DFT results

VHBrCl6 (space group P1) was studied in r²SCAN+rVV10, where its nearest neighbours (H–Cl) equals 1.30 Å, its nearest neighbours (V–Cl) equals 2.11 Å and its nearest neighbours (Br–Cl) equals 2.35 Å.
Ca6Cu16N (space group Im-3m) was studied in DFT (r2SCAN), where its nearest neighbours (Ca–N) equals 2.39 Å and its nearest neighbours (Cu–Cu) equals 2.49 Å.
Sc2Ni3Pt3 (space group Pmmm, No. 47) was studied in DFT (r2SCAN), where its nearest neighbours (Ni–Pt) equals 2.65 Å and its nearest neighbours (Sc–Ni) equals 2.68 Å.
Within r²SCAN+rVV10, NaPaS3 (space group R-3, No. 148) is found to have a nearest neighbours (Pa–S) of 2.63 Å and a nearest neighbours (Na–S) of 2.83 Å.
Within DFT (r2SCAN), titanium(IV) oxide (TiO2) (space group Pnma, No. 62) is found to have a nearest neighbours (Ti–O) of 1.79 Å.
Sr2Pt2Ge (space group Fdd2, No. 43) was studied in DFT (r2SCAN), where its nearest neighbours (Pt–Ge) equals 2.54 Å and its nearest neighbours (Sr–Pt) equals 3.12 Å.
Within DFT (r2SCAN), EuSi7N10 (space group Pc, No. 7) is found to have a nearest neighbours (Si–N) of 1.66 Å and a nearest neighbours (Eu–N) of 2.59 Å.
CrNi14Pt (space group P4/mmm, No. 123) was studied in DFT (r2SCAN), where its nearest neighbours (Ni–Ni) equals 2.45 Å, its nearest neighbours (Cr–Ni) equals 2.50 Å and its nearest neighbours (Ni–Pt) equals 2.50 Å.